First-principles data

HfWS₄ (P6̄m2) | LDA (remark: doubtful: it includes the strain energy of another functional's geometry) | formation energy from the elements -1.18 eV atom⁻¹
In8P3As4Sb (Pm) | HSE06 | calculated energy band gap 0.34 eV
SrCaAuCu (Amm2) | PBEsol (remark: without LO-TO splitting) | maximum zone-center phonon frequency (no LO-TO splitting) 172 cm^-1
Zn₃HgSTe₃ (P3m1) | GAM | shear modulus (VRH average) 12.98 GPa | Hill Young's modulus E_H 34.64 GPa | c11 48.14 GPa | c12 32.07 GPa | c13 19.65 GPa | c33 76.33 GPa
ordered Mg₀.₂Zn₀.₈Te (I4̄m2) | PBE0-1/3+SOC (remark: without LO-TO splitting) | maximum zone-center phonon frequency (no LO-TO splitting) 300 cm^-1
Y₂Ge₂O₇ (P2₁/m) | HSE06+BSE | refractive index n at 589 nm with electron-hole interaction 1.920; vs observed: Y2Ge2O7 (P41212): refractive index 1.84
MgCd2ZnS4 (P-42m) | PET-OMat-S+D3(BJ) (machine-learned potential) | formation energy from the elements -0.93 eV atom⁻¹
Li₂Hf (P6/mmm) | HSE06 | density of states within about 0.2 eV of the Fermi energy 0.529 states/eV per atom | Fermi-surface average of v_F 4.474 10⁵ m/s
Sn₃ZrS₇Se (P3m1) | PET-MAD-S 1.6+D3(BJ) (machine-learned potential) | c44 9.92 GPa | Poisson's ratio from the Hill-averaged bulk and shear moduli 0.257
Cu₃InY₂O₆ (C2/m) | r2SCAN | m_e* 0.75 m₀
ZnMnLa₆N₂ (I4/mmm) | PBEsol | Poisson's ratio from the Hill-averaged bulk and shear moduli 0.271 | longitudinal wave speed c_L in a polycrystal 3.763 km s⁻¹ | transverse sound velocity v_t of the polycrystalline aggregate 2.110 km s⁻¹ | Debye temperature Θ_D from the average sound velocity 245.2 K
AlNi₂ (Cmc2₁) | LDA | density of states within about 0.2 eV of the Fermi energy 0.719 states/eV per atom